Calculated properties

At the PET-OMAD-S (machine-learned potential) level, monoclinic MgPb3S4 in No. 12 shows a mean atomic volume of 23.7 A^3/atom. At the LDA level, a neutral Ti antisite on the Ru site (Ti_Ru) (next to 4 Al, 1 Nb and 3 Ti) in monoclinic Ti2NbRu6Al3 in No. 12 (supercell of 24 atoms) shows a density of states within about 0.4 eV of the Fermi energy of 0.532 states/eV per atom. At the HSE06 level, the neutral N vacancy (V_N) (next to 4 Hf and 2 Nb) in orthorhombic HfNbN2 in No. 57 (supercell of 32 atoms) shows a density of states within about 0.4 eV of the Fermi energy of 0.243 states/eV per atom. According to PBEsol, a neutral Na vacancy (site 1 of 2) in RbK3Na2As2 in P3m1 (32-atom cell, from the pure elements) has a defect formation enthalpy ΔHf of 1.22 eV. According to PBEsol, rhombohedral Cd4HgSe5 in No. 160 has a C44 of 12.98 GPa, a Poisson's ratio (Voigt–Reuss–Hill average) of 0.369, a longitudinal sound speed in the polycrystalline material of 3.439 km s⁻¹, a transverse wave speed cT in a polycrystalline solid of 1.568 km s⁻¹ and a Debye temperature ΘD from the average sound velocity of 172.5 K. At the PET-OMAD-S (machine-learned potential) level, a Na atom occupying a Cd lattice site (Na_Cd) (site 2 of 2) in triclinic Pb4Cd3SeTe6 in No. 2 (1 of 6 replaced) shows a substitution energy E_sub of -0.74 eV. At the r2SCAN level, a Cs atom occupying a Rb lattice site (Cs_Rb) in tetragonal Rb2ZrBr6 in No. 87 (1 of 8 replaced) shows an a of 7.606 Å, a lattice constant c of 10.89 Å, a doped-site bond distance d_avg, averaged over the 12 nearest neighbours of 3.858 Å and a relative change in mean atomic volume of 0.548 %. According to SOGGA, the neutral S vacancy (V_S) (site 5 of 5) in rhombohedral Mg2Pb2SnS5 in No. 160 (vs. pure elements, 30 atoms/cell) (remark: doubtful: it includes the strain energy of another functional's geometry) has a defect formation enthalpy ΔHf of 2.65 eV. According to PET-OMat-S (machine-learned potential), orthorhombic V2MoMn in No. 51 has a mean atomic volume of 13.2 A^3/atom. According to LDA, a (001) film of TaPd2 (roughly 12 angstroms thick) has a workfunction of 5.46 eV. According to r2SCAN, a Fe atom occupying a Ni lattice site (Fe_Ni) (site 2 of 3) in orthorhombic Sr2Ni4Ga3Sn in No. 21 (1 of 12 replaced) has an a of 6.094 Å, a unit cell dimension b of 6.140 Å, a lattice constant c of 9.867 Å, a doped-site bond distance d_avg, averaged over the 4 nearest neighbours of 2.462 Å and a relative change in mean atomic volume of 0.667 %. According to EAM (force field), the (100) facet of B19 TiAu in No. 51 (d_slab = 13.8 Å) has a surface energy σ of 1.04 J m⁻². At the HSE06 level, Hg substituting for Al (site 1 of 2) in CuAl3 in I4/mmm (1 in 24) shows a density of states within about 0.4 eV of the Fermi energy of 0.311 states/eV per atom. According to LDA, the (110) surface of Ni3CuAl2 in P4/mmm (8.2 Å film) has a density of states within about 0.2 eV of the Fermi energy of 0.497 states/eV per atom. According to r2SCAN, Pt substituting for Si in Cu2CdSiS4 in Pmn21 (1 in 4) has an a of 7.634 Å, a unit cell dimension b of 6.404 Å, a lattice constant c of 6.296 Å, a doped-site bond distance d_avg, averaged over the 4 nearest neighbours of 2.317 Å and a relative change in mean atomic volume of 0.634 %. At the r2SCAN+rVV10 level, N substituting for O (next to 3 Hf) in PbHfO3 in P-1 (1 in 18) shows a substitution energy E_sub of 5.07 eV.